amorphous InZnO_x (In/Zn = 1/2), O atom (bonded to 1 In and 4 Zn; to 1 In and 3 Zn without the defect; 3.07 Å from the defect) at an O vacancy (charge 0; the missing O was bonded to 2 In and 2 Zn; nearest metals Zn at 1.5 Å, Zn at 1.6 Å, In at 2.3 Å, In at 2.6 Å and Zn at 2.9 Å) / HSE06 on r²SCAN geometries (remark: such values missed their lab check; a learned potential made the glass) / ¹⁷O quadrupolar coupling constant C_Q -1.19 MHz
MIM structure with a monoclinic HfO₂(010) dielectric and TiN(001) electrodes, N atom (bonded to 5 Ti at 2.04 to 2.09 Å; 2.7 Å from the defect's centre; 2.2 Å into the electrode from the electrode's outer plane) at Si on Ti's site (0.5 Å outside the electrode's outer plane) in a stack / LAK ΔSCF on r²SCAN geometries (remark: atoms' shifts narrowly missed their lab check; one small model of the interface; the stack has a lower, rebuilt form) / N 1s BE (vs. EF, calibrated to one measured line) 396.50 eV / shift in the nitrogen 1s binding energy from its average in the interior of the electrode in the structure without the defect -0.47 eV